Calculated properties

[LDA on r2SCAN geometries] TiN (titanium mononitride) [Fm-3m], glide on (110) with slip vector 1/2[1-10], normal strain of +3% across the plane (positive = tensile), σ⊥ held at the resulting value and its work included (remark: not checked against measurements): unstable stacking energy, atoms relaxed only perpendicular to the fault plane = 1113 mJ/m²
[rev-vdW-DF2] SiBrCl3 adsorbed on Si-terminated TiSi2(111) (Strukturbericht C54) (remark: this method missed its lab check on binding energies): Gibbs free energy change on adsorption (harmonic) at 200 °C and 10 Pa = 0.85 eV, Gibbs free energy change on adsorption (harmonic) at 300 °C and 10 Pa = 1.10 eV, Gibbs free energy change on adsorption (harmonic) at 400 °C and 10 Pa = 1.34 eV
[harmonic transition-state theory on optB88-vdW//rev-vdW-DF2] the reaction NH2NH* → NHNH* + H* on Ru(0001) (remark: the same calculation in rev-vdW-DF2 missed its lab check on barriers): log10 kf(200 °C) in s⁻¹ = 2.6, log10 kf(300 °C) in s⁻¹ = 4.6, log10 kf(400 °C) in s⁻¹ = 6.0, log10 kb (s⁻¹ per site, unit coverages) at 300 °C = 3.3
[transition-state theory with Eckart tunneling on CCSD(T)//ωB97X-D3(BJ)] silylation channel of the gas-phase ScCl3 + SiH4 reaction leading to Sc(SiH3)Cl2 + HCl (remark: not checked against measurements; in ωB97M-V at 300 °C it's limited by the products' separation, so only an upper bound; its basis overbinds saddles with such heavy atoms, so the barrier is probably too low): log10 k at 100 °C (high-pressure limit, k in cm³ molecule⁻¹ s⁻¹) = -39.2, log10 k at 200 °C (high-pressure limit, k in cm³ molecule⁻¹ s⁻¹) = -32.6, log10 k at 300 °C (high-pressure limit, k in cm³ molecule⁻¹ s⁻¹) = -28.3, log10 k at 400 °C (high-pressure limit, k in cm³ molecule⁻¹ s⁻¹) = -25.3
[DFT-LDA] polar orthorhombic (Pca2_1) Hf0.5Zr0.5O2, La on 6.25% of cation sites, Si on 3.12% of cation sites, compensating O vacancies on 1.56% of O sites, zero stress, one Zr15Hf14La2SiO63 special quasirandom structure (SQS) (remark: not checked against measurements): mean optical dielectric constant = 5.21
[CCSD(T)//ωB97X-D3(BJ)] homogeneous gas-phase reaction of MoO2Cl2 with SiH3N(CH3)2 producing MoO2(N(CH3)2)Cl with release of SiH3Cl (remark: not checked against measurements; its basis overbinds saddles with such heavy atoms, so the barrier is probably too low): ΔH‡(298 K) relative to separated reactants on the singlet surface = 11.9 kJ mol⁻¹
[rev-vdW-DF2//r2SCAN+rVV10] bare Mo(110) slab, reaction [C6H17N2Si]* + Hf(NMe2)4 → NMe2* + [C6H17N2Si]Hf(NMe2)3* (Hf(NMe2)4 = tetrakis(dimethylamido)hafnium) at a full inhibitor layer of bis(dimethylamino)dimethylsilane (bound by SiMe2(NMe2)2 → SiC6H17N2* + ½ H2; 2.0 per nm²), in-plane cell area 1.54 nm² (remark: not checked against measurements; from a constrained structure, not a true saddle): ETS relative to the separated reactants = 2.79 eV, activation barrier from the adsorbed state = 3.35 eV
[HSE06 ΔSCF on r2SCAN geometries] amorphous In-Ga-Zn-O (In:Ga:Zn = 4:1:1), Zn atom (with a share of the trapped electrons; neighbours O at 1.93, 1.94 and 2.15 Å; nearest metal In at 2.64 Å; 1.76 Å from the defect) at an O vacancy holding one H (charge -1; as H on metal; the missing O was bonded to 2 In, 1 Ga and 1 Zn; nearest metals Zn at 1.8 Å, In at 1.8 Å, Zn at 2.5 Å, In at 2.7 Å and In at 3.5 Å) (remark: not checked against measurements; a learned potential made the glass; it may ionize in a larger cell; metals trap two of the electrons, and in HSE06 such forms are almost never as stable as charge +1; without the cell's charged background, about 0.2 eV higher per unit of positive charge): zinc 2p core-level binding energy minus its mean value in the film without defects = -0.26 eV
[HSE06-D3(BJ)//r2SCAN+rVV10] methylated amorphous SiO2 with 2.8 Si-CH3/nm² and 1.4 OH/nm² (model of SiOCH), reaction O-H* + HfI4 → O-HfI3* + HI, in-plane cell area 1.45 nm² (remark: not checked against measurements; one patch of a glass that a learned potential made; the slab may have a lower form): ΔEr for forming the adsorbed products from the non-interacting reactants = -1.09 eV, reaction energy including product desorption, relative to the separated reactants = -0.56 eV, reaction energy from the separated reactants to the separated products, with the surface annealed = -0.79 eV, by-product desorption energy = 0.53 eV
[RPBE] a single Ru adatom at an A step (with a square microfacet) of Rh(111) (remark: the same calculation in r2SCAN+rVV10 missed its lab check on metal adatoms; functionals disagree on its spin): adsorption energy at the step foot, relative to the free atom (negative = bound) = -5.090 eV
[r2SCAN+rVV10] short-circuited V/o-Hf0.5Zr0.5O2/V heterostructure (polar Pca2_1 phase, all layers (111)-oriented), 6 cation planes thick, ordered alloy, bcc V strained to fit the film, abrupt single-domain model, polarization counted from cubic fluorite, at the interface that the polarization points away from (remark: not checked against measurements; an electrode reconstructed): N_contacts/A for O(film)–V(electrode) = 15.5 per nm², minimum distance between O in the film and V in the electrode = 1.93 Å, mean interfacial bond length between film O and electrode V = 2.04 Å, N_contacts/A for Hf(film)–V(electrode) = 22.1 per nm², minimum distance between Hf in the film and V in the electrode = 2.78 Å, mean interfacial bond length between film Hf and electrode V = 3.50 Å
[r²SCAN] corundum-type gallium(III) oxide, gallium-site germanium, charge state +1: off-centre shift of germanium relative to the lattice site = 0.08 Å